First-principles data

Task: estimate the r2SCAN result for protactinium aluminum carbide (Pa₂AlC₂) (P4/nmm).
Answer: bulk modulus 161 GPa

Task: estimate the r2SCAN result for indium tin silicide (In₂Sn₃Si₂) (Pm).
Answer: density 5.31 g/cm³, energy above competing phases 80 meV/atom, cohesive energy 3.34 eV/atom and states at Fermi level 0.16 per eV per atom